Task: estimate the r²SCAN result for LaNi<sub>2</sub>Al<sub>5</sub> (Immm, orthorhombic).
Answer: volume 17.0 Å³ per atom

Q: What does PBEsol+DMFT at 600 K with a fixed double counting give for Na<sub>3</sub>Sc<sub>2</sub>TiSe<sub>6</sub> (P-3m1, trigonal) (double counting: fixed, bands: pbesol, kelvin: 600)?
A: The magnetic ions' share of the states at the poorer edge of the gap by DMFT, taken as 0 if there is no gap or a wide band sets it is 0.00 %.

Task: estimate the r²SCAN result for spinel Y2MgS4 (Fd-3m).
Answer: bulk modulus 67 GPa

Task: estimate the r²SCAN result for YNbO<sub>3</sub> (Pnma, orthorhombic).
Answer: formation energy -3.05 eV per atom

Task: estimate the r²SCAN result for MoCo<sub>2</sub>Pt (I-4m2, tetragonal).
Answer: largest atomic moment 1.72 μB, magnetisation 0.62 T, size of the spin polarisation at Fermi level 24 % and lead of parallel spins over the best other order 19 meV per magnetic atom

Task: estimate the r2SCAN+rVV10 result for CaBr<sub>2</sub>F<sub>8</sub> (P4/mcc, tetragonal).
Answer: density 3.19 g/cm³, energy above competing phases 7 meV/atom and cohesive energy 2.98 eV/atom

Q: What does r²SCAN give for Fe<sub>3</sub>Ge (P6<sub>3</sub>/mmc, hexagonal)?
A: The volume is 12.3 Å³ per atom.

Q: What does r²SCAN give for Sc<sub>2</sub>PdGe (P2<sub>1</sub>/m, monoclinic)?
A: The volume is 19.1 Å³ per atom.

Q: What does r²SCAN give for VCr<sub>3</sub>Si<sub>8</sub> (P4/mmm, tetragonal)?
A: The magnetic moment is 0.06 μB per atom.

Task: estimate the r2SCAN+rVV10 result for SnMoO<sub>3</sub> (P2<sub>1</sub>/c, monoclinic).
Answer: volume 16.2 Å³ per atom

Task: estimate the r2SCAN+rVV10 result for CaMg<sub>3</sub>Cd<sub>2</sub>Bi<sub>4</sub> (C2/m, monoclinic).
Answer: density 6.75 g/cm³, cohesive energy 2.42 eV/atom and states at Fermi level 0.09 per eV per atom

Task: estimate the HSE06 result for ordered In<sub>0.375</sub>Al<sub>0.625</sub>As (C2, monoclinic).
Answer: computed least direct gap 1.84 eV, density 4.52 g/cm³ and energy above competing phases 5 meV/atom

Q: What does r2SCAN+rVV10 give for TiMo<sub>2</sub>Te<sub>4</sub> (C2/m, monoclinic)?
A: The formation energy is -0.35 eV per atom.

Task: estimate the revTPSS result for Hf<sub>3</sub>BC<sub>2</sub> (Cmcm, orthorhombic).
Answer: density 12.50 g/cm³ and states at Fermi level 0.25 per eV per atom

Q: What does r²SCAN give for MgMn<sub>3</sub>CoNi<sub>3</sub> (R-3m, rhombohedral)?
A: The volume is 12.4 Å³ per atom.

Q: What does r²SCAN give for LaTh<sub>3</sub>Cr<sub>8</sub>Si<sub>8</sub> (P4/mmm, tetragonal)?
A: The magnetic moment is 0.00 μB per atom.